Simulation summary

Compound  Space group  System  Functional  Result
C10H8Cl2I2N2Pt  C2/c, no. 15  -  r²SCAN+rVV10 shifted to the HSE06 gap  optical absorption edge at 1 μm⁻¹ (direct transitions only) 3.72 eV; calculated excess of the optical onset over the energy gap 0.08 eV; optical absorption edge at 10 μm⁻¹ (direct transitions only) 4.22 eV; α at 589 nm (direct transitions only) 0.00 per μm; maximum theoretical PV efficiency for a 0.5-micrometer-thick absorber (direct absorption only) 0.4 %
RbBaScSi3O9  P2_1/c, no. 14  -  r²SCAN shifted to the HSE06 gap  static refractive index n(0) 1.68; optical dielectric constant 2.82; refractive index at a wavelength of 589 nm 1.69; birefringence Δn at long wavelengths 0.017; Δn at 589 nm 0.018; Abbe value 61
Na4CeY3Se8  R-3m, no. 166  -  r²SCAN+rVV10  conduction-band density-of-states effective mass 1.1 m₀; effective density of states in the conduction band at 300 K 3e+19 cm⁻³; CB1–CB2 separation within the CBM spin channel 0.00 eV; hole density-of-states effective mass 20 m₀; VB effective density of states at 300 K 2.2e+21 cm⁻³; VB1–VB2 splitting in the spin channel of the VBM 1.53 eV
CaCo4B4  P4_2/n, no. 86  -  r2SCAN  second-order elastic constant C11 336 GPa; second-order elastic constant C12 138 GPa; second-order elastic constant C13 104 GPa; second-order elastic constant C33 518 GPa; second-order elastic constant C44 120 GPa; second-order elastic constant C66 143 GPa
AgCl3  R-3m, no. 166  -  r²SCAN+rVV10  energy above hull (E_hull) 105 meV atom⁻¹; cohesive energy Ec 2.15 eV/atom; ρ 3.51 g/cm3
TaNbC2  R3m, no. 160  -  r2SCAN  interband ε2 at 3 eV 20; interband ε2 at 5 eV 11
RhIrGe2  P2_1/m, no. 11  193Ir Mössbauer parameters  r2SCAN  Ir Mössbauer isomer shift with respect to iridium metal -0.58 mm/s
Li2PdF6  P4_2/mnm, no. 136  -  r2SCAN  band-gap shift per unit pressure 14.1 meV/GPa; calculated ∂Eg/∂(ln V) -0.80 eV; calculated dE_g^dir/d ln V -0.80 eV; bulk modulus of elasticity 56.6 GPa
WPt9In2  P4/mmm, no. 123  -  r2SCAN  bulk modulus B0 235 GPa
Er2Ti3Si4  P4_12_12, no. 92  -  r2SCAN  5d-projected electron count per Er site in the occupied bands 2.4; occupied Er 5d band center relative to the Fermi level -2.49 eV; 3d-projected electron count per Ti site in the occupied bands 2.9; occupied Ti 3d band center relative to the Fermi level -1.49 eV; 3p-projected electron count per Si site in the occupied bands 3.1; occupied Si 3p band center relative to the Fermi level -2.80 eV
EuNiGe3  I4mm, no. 107  -  r2SCAN  Eu 5d partial density of states at the Fermi level per eV per Eu atom 0.20; Eu 4f partial density of states at the Fermi level per eV per Eu atom 0.64; Ni 3d partial density of states at the Fermi level per eV per Ni atom 0.32; Ge 4s partial density of states at the Fermi level per eV per Ge atom 0.049; Ge 4p partial density of states at the Fermi level per eV per Ge atom 0.24
Rh3PtSi2  Pmc2_1, no. 26  -  r2SCAN  CIE 1976 lightness 77; CIELAB a* 0.00; b* (CIELAB color) 3; C* value in CIELAB color space 3
KAgZnCl4  P21/m  -  r²SCAN+rVV10 shifted to the HSE06 gap  refractive index at 589 nm for light polarized along b 1.75; refractive index (589 nm, 47° from c) 1.77; principal refractive index at 589 nm (31° from a) 1.79
Ba5Al5Sb  P-6m2, no. 187  -  r2SCAN  position of the reflectivity dip 520 nm; dip reflectivity R_dip 46 %
LaAg3(CN)6·3H2O  P6_3/mcm, no. 193  -  HSE06  calculated smallest direct band-gap energy Eg,dir 3.24 eV; bandgap calculated with spin–orbit coupling (SOC) 3.20 eV
Ti7WN8  Fm-3m, no. 225  -  r2SCAN  unscreened free-electron (Drude) plasma energy 6.29 eV; first (lowest) plasmon energy 2.99 eV; energy width of the transparent range above the plasmon 0.00 eV; plasmonic quality factor −ε1/ε2 at 633 nm 3.7; solar absorptance of an opaque sample 20 %; light transmittance τv of a 10 nm layer 59 %